Simulation summary

Ne + Ca system (two neutral atoms in free space), lowest electronic state found, spin-unrestricted; scalar-relativistic r2SCAN; net unpaired electron count at an internuclear distance of 2.8 Å 0.00; net unpaired electron count at an internuclear distance of 3 Å 0.00; net unpaired electron count at an internuclear distance of 3.25 Å 0.00; net unpaired electron count at an internuclear distance of 3.5 Å 0.00
MoCl₅···Si(OH)(OSiH₃)₃ reactant complex leading to Mo(OSi(OSiH₃)₃)Cl₄ and HCl in the gas phase, doublet; second reactant: a molecular model of a lone silanol; surface modeled: silica; PW6B95-D3(BJ)//ωB97X-D3(BJ) (remark: not checked against measurements); enthalpy relative to the separated reactants at 298 K -79.1 kJ mol⁻¹